Simulation summary

HSE06-D3(BJ) on r²SCAN+rVV10 geometries predicts that a bilayer of WSiGeN4 (N-Ge-N-W-N-Si-N from the bottom) on MoSi2N4 midway between AbBcBbA BcCaCcB and AbBcBbA CaAbAaC stacking (anion positions in capital letters, lowest plane first, strained to remove the lattice mismatch) (remark: not checked against measurements; sensitive to the layer spacing, which this method didn't relax) has an E − E(AbBcBbA BcCaCcB) of 21.63 meV per unit cell.

PBEsol on r²SCAN geometries gives Re migration by the interstitial mechanism in WSi2 (I4/mmm) (remark: not checked against measurements; may not be converged with the cell's size) a transition-state solution energy of Re, highest saddle, vs. elemental bulk Re of 9.56 eV.